DFT results

La3TiAl8 (space group R3m)
functional: r2SCAN
occupation n_5d per La atom: 2.5
occupied La 5d band center relative to the Fermi level: -2.16 eV
occupation n_4f per La atom: 0.2
occupied La 4f band center relative to the Fermi level: -1.41 eV
occupation n_3d per Ti atom: 2.8
occupied Ti 3d band center relative to the Fermi level: -1.09 eV

CsRbAgP (space group P2_1/m)
functional: r2SCAN+rVV10
occupation n_5p per Cs atom: 5.9
occupied Cs 5p band center relative to the valence band maximum: -9.73 eV
occupation n_4p per Rb atom: 6.0
occupied Rb 4p band center relative to the valence band maximum: -12.22 eV
occupation n_4d per Ag atom: 9.8
occupied Ag 4d band center relative to the valence band maximum: -4.15 eV